DFT-r2SCAN run on orthorhombic Cu3Al (space group Pmmn, no. 59), freestanding [001]-oriented nanowire, 0.64 nm in diameter,, with the a axis shorter than b, 12 atoms per repeat, as Al3Cu9 finished: bond deficit of the ideal cut normalised to the bulk bond count (r_cut = 3.08 Å) = 39 %, proportion of under-coordinated atoms in the unrelaxed, as-cut geometry = 92 %
DFT-r2SCAN run on orthorhombic titanium disilicide (space group Cmcm, no. 63), freestanding [100]-oriented nanowire, 1.47 nm in diameter,, 42 atoms per repeat, as Ti14Si28 finished: bond deficit of the ideal cut normalised to the bulk bond count (r_cut = 3.1 Å) = 16 %, proportion of under-coordinated atoms in the unrelaxed, as-cut geometry = 48 %
DFT-r2SCAN run on Re (space group P63/mmc), free-standing 1.25 nm diameter [0001] nanowire, 37 atoms per repeat finished: bond deficit of the ideal cut normalised to the bulk bond count (r_cut = 3.29 Å) = 20 %, proportion of under-coordinated atoms in the unrelaxed, as-cut geometry = 65 %
DFT-r2SCAN run on cubic hafnium nitride (space group Fm-3m, no. 225), freestanding [111]-oriented nanowire, 0.43 nm in diameter,, 10 atoms per repeat, as Hf5N5 finished: bond deficit of the ideal cut normalised to the bulk bond count (r_cut = 2.7 Å) = 53 %, proportion of under-coordinated atoms in the unrelaxed, as-cut geometry = 100 %
DFT-r2SCAN run on trigonal Pt2Al3 (space group P-3m1, no. 164), freestanding [0001]-oriented nanowire, 1.25 nm in diameter,, 40 atoms per repeat, as Al24Pt16 finished: bond deficit of the ideal cut normalised to the bulk bond count (r_cut = 3.09 Å) = 20 %, proportion of under-coordinated atoms in the unrelaxed, as-cut geometry = 60 %
DFT-r2SCAN run on cubic Al2Sc (space group Fd-3m, no. 227), freestanding [110]-oriented nanowire, 0.62 nm in diameter,, 9 atoms per repeat, as Al6Sc3 finished: bond deficit of the ideal cut normalised to the bulk bond count (r_cut = 3.76 Å) = 47 %, proportion of under-coordinated atoms in the unrelaxed, as-cut geometry = 100 %